Computed values

| Formula | Space group | Case | Functional | Anharmonicity measure σ without zero-point motion at 600 K from SCPH with an r2SCAN+U-corrected potential |
|---|---|---|---|---|
| WMoO6 | P4/nmm | temperature: 600 | self-consistent phonons (a learned potential corrected by r2SCAN+U, on DFT's structure as the potential relaxed it when warm) | 0.44 |